K3Bi2PuSe6 in C2/m; r2SCAN+rVV10; ΔH_f: -1.23 eV atom⁻¹
ScHfZn2 in P4/mmm; r2SCAN; ΔH_f: -0.30 eV atom⁻¹
Nb12In3Sn in Pmmm; r2SCAN; ΔH_f: -0.09 eV atom⁻¹
Mg2ZrIn5 in I4/mmm; r2SCAN; ΔH_f: -0.14 eV atom⁻¹